Simulation summary

Task: estimate the PBE+D3(BJ) result for BaCl₂ in P3̄m1, trigonal.
Answer: lowest zone-center optical phonon frequency (negative if imaginary) 118.1 cm-1, average ε_∞ 2.761, isotropically averaged refractive index n(λ → ∞) 1.662 and birefringence n_∥ − n_⊥ relative to the optic axis -0.119
Experimentally, BaCl2 (monoclinic) has a refractive index of 1.7361 (anisotropic crystal).

Task: estimate the PET-MAD-S 1.6 (machine-learned potential) result for Zn2Hg3SeTe4 in Imm2.
Answer: lowest zone-center optical phonon frequency (negative if imaginary) 23.07 cm-1

Q: What does PET-MAD-S 1.6 (machine-learned potential) give for ZrAlB₄ in Pmmm, orthorhombic?
A: The lowest zone-center optical phonon frequency (negative if imaginary) is 144.4 cm-1.

Q: What does PET-OMat-S (machine-learned potential) give for FeCoNi₂ in P3̄m1, trigonal?
A: The lowest zone-center optical phonon frequency (negative if imaginary) is 104.3 cm-1.

Task: estimate the PET-OMat-S (machine-learned potential) result for Cu₂AlInTe₄ in I4̄, tetragonal.
Answer: lowest zone-center optical phonon frequency (negative if imaginary) 48.31 cm-1

Q: What does PET-OMat-S (machine-learned potential) give for GeGa₂Te₄ in I4̄m2, tetragonal?
A: The lowest zone-center optical phonon frequency (negative if imaginary) is -96.01 cm-1.

Task: estimate the EAM (force field) result for hcp Al in P63/mmc (+1% biaxial strain in the (0001) plane, other dimensions held).
Answer: lowest zone-center optical phonon frequency (negative if imaginary) 115.3 cm-1

Q: What does SevenNet-0 (machine-learned potential) give for RbTl₂Bi in Fm3̄m, cubic (lattice parameters set to KTl₂Bi values)?
A: The lowest zone-center optical phonon frequency (negative if imaginary) is 48.89 cm-1.

Task: estimate the GGA-PBEsol result for ordered Ga₀.₁₂₅Al₀.₈₇₅P in Pm, monoclinic.
Answer: lowest zone-center optical phonon frequency (negative if imaginary) 89.38 cm-1, average ε_∞ 8.651 and isotropically averaged refractive index n(λ → ∞) 2.941

Q: What does PET-OMat-S (machine-learned potential) give for PtNi₂ in P3̄m1, trigonal?
A: The lowest zone-center optical phonon frequency (negative if imaginary) is 91.75 cm-1.

Q: What does DFT-LDA give for NaCrSe₂ in R3̄m, rhombohedral?
A: The lowest zone-center optical phonon frequency (negative if imaginary) is 136.4 cm-1.

Q: What does DFT-LDA give for NiGeAs in F4̄3m, cubic?
A: The lowest zone-center optical phonon frequency (negative if imaginary) is 156.4 cm-1.

Q: What does PET-OMAD-S (machine-learned potential) give for CsLaS2 in R-3m (+3% biaxial strain in the (0001) plane, other dimensions held)?
A: The lowest zone-center optical phonon frequency (negative if imaginary) is 49.49 cm-1.

Q: What does Tersoff (force field) give for ordered Ge₀.₇₅Si₀.₂₅ in P6₃mc, hexagonal (-0.8% (0001) biaxial strain)?
A: The lowest zone-center optical phonon frequency (negative if imaginary) is 74.75 cm-1.

Q: What does GGA-PBE give for CoNiAs2 in P-3m1?
A: The lowest zone-center optical phonon frequency (negative if imaginary) is 115.6 cm-1.

Q: What does MACE-MPA-0 (machine-learned potential) give for KLaTa2O6 in P4/mmm?
A: The lowest zone-center optical phonon frequency (negative if imaginary) is -37.71 cm-1.

Task: estimate the GGA-PBEsol result for ordered Si₀.₁₂₅Ge₀.₈₇₅ in P3m1, trigonal (-4.5% [0001] uniaxial strain).
Answer: lowest zone-center optical phonon frequency (negative if imaginary) 44.61 cm-1

Q: What does SevenNet-l3i5 (machine-learned potential) give for TiGe₃O₆ in P4/mmm, tetragonal?
A: The lowest zone-center optical phonon frequency (negative if imaginary) is -278.6 cm-1.

Q: What does PET-OMAD-S (machine-learned potential) give for LiGe₂C₄ in Amm2, orthorhombic (remark: doubtful: it relaxed to a cell whose proportions differ from the given one's by over 8%)?
A: The lowest zone-center optical phonon frequency (negative if imaginary) is -65.04 cm-1.

Task: estimate the GGA-PBE result for RbInZr₂O₆ in I4̄2m, tetragonal.
Answer: lowest zone-center optical phonon frequency (negative if imaginary) -139.7 cm-1

Task: estimate the GGA-PBE result for ordered AlP₀.₇₅As₀.₂₅ in Amm2, orthorhombic (lattice parameters set to Ga₄P₃As values).
Answer: lowest zone-center optical phonon frequency (negative if imaginary) 86.82 cm-1, average ε_∞ 8.437 and isotropically averaged refractive index n(λ → ∞) 2.905

Q: What does GGA-PBEsol give for LaTaO₄ in P2/c, monoclinic (+0.5% [001] uniaxial strain)?
A: The lowest zone-center optical phonon frequency (negative if imaginary) is 102.7 cm-1.

Task: estimate the PET-OMat-S (machine-learned potential) result for Sn2Pb3Si3 in Pm (remark: doubtful: it relaxed to a cell whose proportions differ from the given one's by over 8%).
Answer: lowest zone-center optical phonon frequency (negative if imaginary) 15.52 cm-1

Task: estimate the PET-OMat-S (machine-learned potential) result for MgBe₂N₂ in P3̄m1, trigonal.
Answer: lowest zone-center optical phonon frequency (negative if imaginary) 312.0 cm-1

Task: estimate the PET-OMAD-S+D3(BJ) (machine-learned potential) result for 2H-SnS₂ in P3̄m1, trigonal.
Answer: lowest zone-center optical phonon frequency (negative if imaginary) 211.6 cm-1

Q: What does GGA-PBE give for α-CdSO₄ in Pmn2₁, orthorhombic ((001) in-plane biaxial strain of +3%, no out-of-plane cell relaxation)?
A: The lowest zone-center optical phonon frequency (negative if imaginary) is 62.57 cm-1.

Task: estimate the DFT-LDA result for ordered Sr₀.₅Ca₀.₅S in R3̄m, rhombohedral.
Answer: lowest zone-center optical phonon frequency (negative if imaginary) 137.3 cm-1, average ε_∞ 5.217, isotropically averaged refractive index n(λ → ∞) 2.284 and birefringence n_∥ − n_⊥ relative to the optic axis 0.005

Task: estimate the GGA-PBEsol result for In₃GaP₃Sb in Pmm2, orthorhombic.
Answer: lowest zone-center optical phonon frequency (negative if imaginary) 42.33 cm-1

Task: estimate the CHGNet 0.3.0 (machine-learned potential) result for TaSbO5 in I4mm.
Answer: lowest zone-center optical phonon frequency (negative if imaginary) 79.24 cm-1

Q: What does SevenNet-l3i5 (machine-learned potential) give for VNiP in F4̄3m, cubic?
A: The lowest zone-center optical phonon frequency (negative if imaginary) is 206.5 cm-1.

Task: estimate the PBE+D3(BJ) result for SnGeS₂Se₂ in Pm, monoclinic.
Answer: lowest zone-center optical phonon frequency (negative if imaginary) 73.80 cm-1

Q: What does optB88-vdW give for Y₃C₂Br in P3̄m1, trigonal (+1.5% (0001) biaxial strain)?
A: The lowest zone-center optical phonon frequency (negative if imaginary) is -25.94 cm-1.